Computed values

MVS predicts that rhombohedral Cl₆CrW (R-3) (remark: not the ground state) has a net magnetic moment μ of 0.1 μB per atom.

DFT-HSE06 gives orthorhombic CrPd₂Zn (Fmmm) a net magnetic moment μ of 0.0 μB per atom.

DFT (LDA) predicts that L12 Co₃Ti (+2.4% biaxial strain in the (110) plane) has a net magnetic moment μ of 0.6 μB per atom.

DFT (LDA) gives hexagonal Ba₂CuP₂Zn (P-6m2) a net magnetic moment μ of 0.0 μB per atom.

DFT (LDA) predicts that MnTe (Cmc21) (+1.2% biaxial strain in the (100) plane) has a net magnetic moment μ of 0.0 μB per atom.

OFR2 gives YMn2Ga2C (P4/mmm) (-3% uniaxial strain along [100]) (remark: doubtful: the run may have ended in a false, metastable or unconverged electronic or spin state) a net magnetic moment μ of 0.7 μB per atom.

PBEsol+SOC gives cubic Co₄FeMn₃ (Im-3m) a net magnetic moment μ of 2.1 μB per atom.

DFT-r2SCAN gives orthorhombic CrCu₅ (Cmmm) (on the lattice of CrRh5) a net magnetic moment μ of 0.7 μB per atom.

DFT-PBEsol gives alpha-chromic oxide (remark: not the ground state) a net magnetic moment μ of 1.2 μB per atom.

DFT-HSE06 predicts that orthorhombic AlF₅Mn (Immm) (+2.4% biaxial strain in the (100) plane) has a net magnetic moment μ of 0.7 μB per atom.

LDA (VWN) predicts that rhombohedral NiPt (R-3m) has a net magnetic moment μ of 0.5 μB per atom. Experiment gives NiPt (disordered, Fm-3m) a saturation moment per atom of 0.25 μB (disordered, vibrating sample magnetometer).

DFT-r2SCAN gives ErMnIr4 (F-43m) (remark: not the ground state) a net magnetic moment μ of 1.4 μB per atom.

AM05 gives tetragonal Br₄LiRu (I-4) (remark: doubtful: a missing or small moment may come from starting with too little spin, or none) a net magnetic moment μ of 0.2 μB per atom.

MN15-L gives L12 NiPt₃ (Pm-3m) (remark: doubtful: the run may have ended in a false, metastable or unconverged electronic or spin state) a net magnetic moment μ of 0.0 μB per atom.

AM05 predicts that tetragonal CrPt₅ (P4/mmm) has a net magnetic moment μ of 0.1 μB per atom.

DFT-HSE06 gives tetragonal InNdOSe₂ (P4/nmm) (at 3 GPa) a net magnetic moment μ of 0.6 μB per atom.

DFT-PBEsol predicts that tetragonal FePdPt₂ (P4/mmm) (remark: not the ground state) has a net magnetic moment μ of 0.9 μB per atom.

LDA (VWN) gives cubic antiperovskite InMn₃N a net magnetic moment μ of 1.7 μB per atom. Experiment gives it a saturation moment per atom of 0.618 μB (perovskite, ferromagnetic, per Mn atom).

DFT-HSE06 gives tetragonal Ga₆NdPd (P4/mmm) a net magnetic moment μ of 0.5 μB per atom.

LDA (VWN) gives VInF3 (Pm-3m) a net magnetic moment μ of 0.0 μB per atom.

HISS gives LaFe2Si (R-3m) a net magnetic moment μ of 1.3 μB per atom.

DFT (LDA) gives tetragonal AgAsMn₃ (P-4m2) a net magnetic moment μ of 0.0 μB per atom.

DFT-PBEsol gives trigonal cesium hexachloroplutonate(IV) (P-3m1) (+1.6% biaxial strain in the (11-20) plane) a net magnetic moment μ of 0.4 μB per atom.

DFT-HSE06 predicts that orthorhombic IrMn (Pmma) (remark: doubtful: it relaxed to a cell whose proportions differ from the given one's by over 8%) has a net magnetic moment μ of 0.0 μB per atom.

r²SCAN+rVV10 gives rhombohedral Ni₄O₈Sr (R-3m) a net magnetic moment μ of 0.1 μB per atom.

AM05 predicts that cubic CrRu₄Ta₃ (Im-3m) has a net magnetic moment μ of 0.5 μB per atom.

DFT-HSE06 gives rhombohedral Cu₃HfMnZn (R3m) (remark: not the ground state) a net magnetic moment μ of 0.7 μB per atom.

MVS predicts that rhombohedral BaCrF₆ (R-3m) (+1% biaxial strain in the (0001) plane) has a net magnetic moment μ of 0.2 μB per atom.

HSEsol gives tetragonal Pd₈TiV (P4/m) a net magnetic moment μ of 0.3 μB per atom.

AM05 gives orthorhombic CMn₂ (Pnnm) a net magnetic moment μ of 1.5 μB per atom.

DFT-HSE06 gives tetragonal Cl₆NbV (I4/mmm) (remark: not the ground state) a net magnetic moment μ of 0.0 μB per atom.

mBEEF gives tetragonal As₂Cr₃O₂Sr₂ (I-4m2) (at 4 GPa) a net magnetic moment μ of 0.3 μB per atom.